First-principles data

Within r²SCAN+rVV10, a C atom (bonded to 2 O, and to O and Zr of the surface) of intact adsorbed CO2 on hydroxylated m-ZrO2(-111) at a bridging OH coverage of 4.5 nm⁻² (adsorbate coverage of 0.75 per nm²) (remark: a bond of the surface opens) is found to have a shortest bond length C-O of 1.24 Å, a longest bond length C-O of 1.27 Å, a bond length C-O (to the surface) of 1.36 Å, a bond length C-Zr (to the surface) of 2.66 Å and a height above the adsorbate-free surface's top heavy atom of 0.2 Å.